Calculated properties

According to BLYP, orthorhombic SrZn₂InGa (Imm2, no. 44) has an electronic DOS in a window of about ±0.2 eV centered on the Fermi energy of 0.345 states/eV per atom.
At the HSE06 hybrid DFT level, hexagonal V₂RhC (P6₃/mmc, no. 194) shows an electronic DOS in a window of about ±0.2 eV centered on the Fermi energy of 0.537 states/eV per atom.